MoS8Ta3, nanosheet by DFT (LDA) (remark: doubtful: it includes the strain energy of another functional's geometry) => energy of mixing from MoS2 and TaS2 as such sheets 14.06 meV/atom